| Formula | Space group | Case | Theory | V/N [Å³/atom] |
|---|---|---|---|---|
| monoclinic Ag2CuC3N3S3 | No. 8 | +1.2% biaxial strain parallel to (001) | DFT-LDA | 19.3 |